{"compound": "am-Ga₂O₃", "system": "Ga atom (bonded to 5 O; 2.85 Å from the defect) at interstitial H (charge -1; as a hydroxyl; nearest metals Ga at 2.4 Å, Ga at 2.4 Å, Ga at 2.6 Å, Ga at 2.6 Å and Ga at 2.6 Å)", "method": "r²SCAN", "remark": "not checked against measurements; a learned potential made the glass; metals trap two of the electrons; includes a lasting rearrangement of the glass; without the cell's charged background, about 0.2 eV higher per unit of positive charge; with the core hole its sign may differ", "Ga 1s BE shift (initial state only) vs. mean Ga BE of the defect-free film [eV]": 0.06, "Ga 1s BE shift (initial state only, same atom, defective minus pristine) [eV]": -0.04}
{"compound": "α-quartz O₂Si", "space_group": "P3₂21", "system": "Na-Sn pair (Naᵢ–Sn_Si), charge 0, spin 1/2, about C1 symmetry, nucleus: O with 2 Si at 1.61 to 1.62 Å, 3.46 Å from the atom with the most spin", "method": "HSE", "¹⁷O HFC principal value Aii (lowest in magnitude) [MHz]": -12.2, "¹⁷O HFC principal value Aii (second largest in magnitude) [MHz]": -12.3, "principal component of A(¹⁷O) with the largest absolute value [MHz]": -17.5, "core correction A1c to the ¹⁷O Fermi-contact hyperfine coupling [MHz]": 1.01}
{"compound": "amorphous gallium zinc oxide with an atomic Ga:Zn ratio of 1:2", "system": "O atom (bonded to 1 Ga and 3 Zn; 3.96 Å from the defect) at interstitial H (charge -1; as a hydroxyl; nearest metals Zn at 2.2 Å, Zn at 2.4 Å, Zn at 2.4 Å, Zn at 2.5 Å and Zn at 2.6 Å)", "method": "LAK on r²SCAN geometries", "remark": "such values missed their lab check; a learned potential made the glass; metals trap two of the electrons, and in HSE06 such forms are almost never as stable as charge +1; includes a lasting rearrangement of the glass", "¹⁷O QCC (C_Q) [MHz]": 2.16}
{"compound": "monoclinic HfO₂", "system": "vacancy-Y pair (V_O–Y_Hf), charge -1, on the O site with 3 Hf at 2.04 to 2.14 Å", "method": "r²SCAN", "remark": "the vacancy's electrons may be shared out unevenly", "net atomic charge from Bader analysis for one O atom 2.2 Å from the center of the defect [e]": -1.32, "net atomic charge from Bader analysis for one O atom 2.4 Å from the center of the defect [e]": -1.32, "net atomic charge from Bader analysis for one O atom 2.5 Å from the center of the defect [e]": -1.37, "net atomic charge from Bader analysis for one O atom 2.6 Å from the center of the defect [e]": -1.36, "net atomic charge from Bader analysis for one Hf atom 2.6 Å from the center of the defect [e]": 2.19, "net atomic charge from Bader analysis for one Hf atom 2.8 Å from the center of the defect [e]": 2.01}
{"compound": "ZrSiO4", "space_group": "I41/amd", "system": "interstitial Cl", "method": "r²SCAN with HSE06 band edges", "remark": "a lower state may be missing; the carriers may be the host's own; a charge may not be stable; the host's gap may be too narrow", "double acceptor level (−1/−2) above Ev [eV]": 5.89, "double acceptor level (−1/−2) below Ec [eV]": 0.56}
{"compound": "HfO₄Zr", "space_group": "Pc", "system": "H-C pair (Hᵢ–C_O), on the O site with 2 Hf + 2 Zr neighbours at a mean 2.19 Å, net spin 1 μB at charge 0 and 0 μB at charge -1, in a metastable form at charge 0", "method": "r²SCAN", "remark": "one charge is never the lowest (negative U); this method missed its lab check", "acceptor level (0/−1) above Ev [eV]": 1.79, "acceptor level (0/−1) below Ec [eV]": 2.68}
{"compound": "one additional Ag atom in an amorphous SiOₓ network with x = 1.5", "system": "charge -1, mean over cells' lowest sites", "method": "r²SCAN", "remark": "this method missed its lab check; the glass is a bond-switching model", "distance from Ag to its nearest neighbor [Å]": 2.35}
{"compound": "bare (0001) surface of α-Al₂O₃", "system": "surface O atom (bonded to 3 Al, and to S of the adsorbate; 0.1 Å below the adsorbate-free surface's top heavy atom) beside adsorbed atomic S, coverage 0.73 per nm²", "method": "PBEsol ΔSCF on r²SCAN+rVV10 geometries", "remark": "its lab check passed, but had no case like this", "binding energy Eb of the oxygen 1s level with respect to the vacuum level of the surface without adsorbates (calibrated to one measured line) [eV]": 537.30, "O 1s binding energy shift relative to the substrate peak [eV]": 1.84}
{"compound": "OOH adsorbed on Ru(0001) precovered with 2.9 CH2CHCH2 per nm²", "system": "1.02 nm² cell", "method": "r²SCAN+rVV10//rev-vdW-DF2", "remark": "the same calculation in rev-vdW-DF2 missed its lab check on clean surfaces; an adsorbed state may be short-lived", "formation energy relative to H₂O(g) and H₂(g) [eV]": 3.03}
{"compound": "4H-CSi", "system": "Si-Mg pair (Si_C–Mg_Si), 4H polytype, charge -1, spin 1/2, on the quasi-cubic site of C and the quasi-cubic site of Si, about C3v symmetry, nucleus: C with 4 Si at 1.88 to 1.89 Å, 4.26 Å from the atom with the most spin, mean of 3 alike", "method": "r²SCAN on HSE06 geometries", "local spin population from Voronoi analysis [electrons]": 0.001}
{"compound": "2H-AlN", "system": "substitutional Pd impurity at the Al site (Pd_Al), charge -3, no free-carrier scattering, 1e20 defects/cm³, averaged over directions", "method": "HSE06 (partly with r²SCAN force constants) + T-matrix and Boltzmann transport", "remark": "the same calculation in r2SCAN missed its lab check on dopants that give free carriers; from a small supercell, whose images affect the defect strongly; rough, as an atom is too loosely held to be harmonic", "κL (300 K, defect mass perturbation only) [W/(m·K)]": 148}
{"compound": "OH-terminated m-ZrO₂(-111) (4.5 bridging OH nm⁻²)", "system": "O atom (bonded to C) of intact adsorbed CO, coverage 0.75 per nm²", "method": "r²SCAN+rVV10", "d_O-C [Å]": 1.12, "height above the topmost non-hydrogen atom of the adsorbate-free surface [Å]": 1.9}